DFT results

formula  symmetry  case  functional  ΔE_sub [eV]
AuAg₄In₃  #187  Mg substituting for In (next to 12 In), site fraction 1/12  MACE-MPA-0 (machine-learned potential)  -0.36